Simulation summary

r2SCAN+rVV10 with HSE06 band edges run on CdCN2 (01-12)/GaP (100) finished: valence band lineup (film measured from the substrate) = -1.09 eV, conduction band lineup (film measured from the substrate) = 0.298 eV
r2SCAN+rVV10 run on Y2BiO2 (101) on top of Pd4Se (001) finished: work of separation (WoS) = 2.05 J/m2, closest atomic contact across the interface = 2.21 Å, work function of the film minus that of the substrate = -0.874 eV
r2SCAN+rVV10 with HSE06 band edges run on AlGaAs2 (100) [zincblende (110)]/CdSiAs2 (110) finished: valence band lineup (film measured from the substrate) = -0.0629 eV, conduction band lineup (film measured from the substrate) = 0.233 eV
r2SCAN+rVV10 with HSE06 band edges run on MgSc2S4 (100)/monoclinic BiVO4 (010) finished: valence band lineup (film measured from the substrate) = 1.45 eV, conduction band lineup (film measured from the substrate) = 0.923 eV
HSE06 with r2SCAN's spin-orbit shift run on bilayer with SnO on top of arsenene finished: calculated energy gap of the bottom layer = 2.12 eV, calculated energy gap of the top layer = 3.96 eV
a dielectric-dependent hybrid with spin–orbit coupling run on β-Ga0.5Al1.5O3/β-Ga0.75Al1.25O3 heterostructure, pseudomorphic on β-Al0.5Ga1.5O3(001) (remark: this method failed a lab check: barrier for holes) finished: valence band lineup (first layer measured from the second layer) = -0.0996 eV
r2SCAN+rVV10 with HSE06 band edges run on ZnFe2O4 (110)/SrBiO3 (010) finished: valence band lineup (film measured from the substrate) = -0.359 eV, conduction band lineup (film measured from the substrate) = 1.44 eV
r2SCAN+rVV10 run on Re (10-11) on top of Ca3BN3 (110) finished: closest atomic contact across the interface = 1.92 Å, interface dipole Δ = 3.41 eV
r2SCAN+rVV10 with HSE06 band edges run on P4/mbm YB4(110) on P4/nmm SrTiN2(001) (remark: this method failed a lab check: a barrier's change between two metals on one substrate) finished: n-type barrier height = 0.0795 eV, p-type barrier height = 1.84 eV
r2SCAN+rVV10 run on bilayer AgTe finished: out-of-plane interlayer stiffness = 50.5 GPa/nm, interlayer shear stiffness = 20.4 GPa/nm, interlayer gap between outermost atomic planes = 3.03 Å
r2SCAN+rVV10 run on K3As (10-10) on top of Ta3N5 (110) finished: work of separation (WoS) = 0.736 J/m2, closest atomic contact across the interface = 2.77 Å, interface dipole Δ = -2.33 eV
r2SCAN+rVV10 with HSE06 band edges run on Pbcm PbO(100) on I-42d AgInSe2(101) finished: valence band lineup (film measured from the substrate) = -0.00861 eV, conduction band lineup (film measured from the substrate) = 2.01 eV
r2SCAN+rVV10 run on Pt (111) on top of Ag2SO4 (001) (remark: this method failed a lab check: work of separation) finished: work of separation (WoS) = 1.29 J/m2
DFT (r2SCAN) run on rhombohedral Sc5C (R-3m) finished: formation energy = -0.25 eV atom⁻¹
r2SCAN+rVV10 run on Ta2C (01-11) on top of cubic ZnS (110) (remark: this method failed a lab check: work of separation) finished: work of separation (WoS) = 1.69 J/m2
r2SCAN+rVV10 run on Nd2O2Se (01-11) on top of K2PdCl4 (111) finished: work of separation (WoS) = 0.465 J/m2, closest atomic contact across the interface = 2.71 Å, interface dipole Δ = 0.106 eV